Simulation summary

compound & symmetry & functional & remark & mixing energy relative to Na$_3$PoF and Ag$_3$PoF in the Pm$\bar{3}$m structure [meV per atom] \\
\hline
NaAg$_5$Po$_2$F$_2$ & I4/mmm & LDA & doubtful: the cell and its end members may not have kept one structure & -36.93 \\
NaAg$_2$PoF & P4/mmm & GGA-PBEsol & doubtful: the cell and its end members may not have kept one structure & -30.48 \\